## baddeleyite-type HfO2, cobalt in an interstitial position, net spin moment: 2 μB for charge +1, 1 μB for charge 0, metastable defect configuration for charge +1
DD-r²SCAN results
remark: the host also self-traps holes; such values missed their lab check
emission FWHM at 0 K for hole capture in charge state 0: 0.49 eV